* V_As close to the interface of Al₂O₃ and As-terminated GaAs(001), 0.7 Å from interface 1 toward the GaAs bulk, top As-terminated (001) GaAs/Al₂O₃ boundary, bonds to 2 Al + 2 Ga: DFT-HSE06 (remark: one site in one model; the carrier is trapped on other atoms nearby; this method missed its lab check) isotropic hyperfine coupling constant A_iso of the 75As nucleus with the most spin density, charge state -2 -24.0 MHz
* interstitial H near the interface of Al2O3 on cation-terminated In0.5Ga0.5As(001), 7.3 Å into the In0.5Ga0.5As from interface 1, the upper cation-terminated (001) face of In0.5Ga0.5As against Al2O3, bonded to 1 As at charge +1, bonded to 1 Ga at charge -1: DFT-HSE06 (remark: one site in one model; this method missed its lab check) isotropic hyperfine coupling constant A_iso of the 75As nucleus with the most spin density, charge state 0 413.4 MHz